{"compound": "4H-SiC", "space_group": "P63mc", "system": "Be on C's site, 4H polytype, charge +3, spin 1/2, on the quasi-cubic site of C, about C1 symmetry, nucleus: C with 4 Si at 1.84 to 1.90 Å, 3.64 Å from the atom with the most spin", "method": "DD-PBE0 on HSE06 geometries", "A_iso(¹³C) [MHz]": 14.7, "¹³C anisotropic hyperfine parameter b (A∥ = a + 2b) [MHz]": 2.68, "spin density integrated over the atom's Voronoi cell [electrons]": 0.026}
{"compound": "carbon (C)", "space_group": "Fd-3m", "system": "Cr_C center, charge 0, spin 1, about Td symmetry, nucleus: C with 4 C at 1.54 to 1.56 Å, 2.96 Å from the atom with the most spin, mean of 12 alike", "method": "DD-PBE0 on HSE06 geometries", "A_iso(¹³C) [MHz]": -0.71, "¹³C anisotropic hyperfine parameter b (A∥ = a + 2b) [MHz]": 0.80, "spin density integrated over the atom's Voronoi cell [electrons]": -0.001}